Simulation summary

When one Kr atom in amorphous SiO2 structure of typical density obtained via bond-switching moves (closest guest–host pair Kr···O at 2.70 Å, in one cell's bottleneck, bounded by a ring of 8 Si plus 8 O and centred 2.04 Å from the nearest atom of the glass without the guest) is calculated with r2SCAN on r2SCAN+rVV10 geometries (remark: the same calculation in r2SCAN+rVV10 missed its lab check on average over such films; the glass is a bond-switching model), the barrier to permeation (highest point of the easiest path through the glass, relative to the free gas) is 1.97 eV and the barrier to diffusion (highest point of the easiest path through the glass, relative to the lowest site) is 2.00 eV.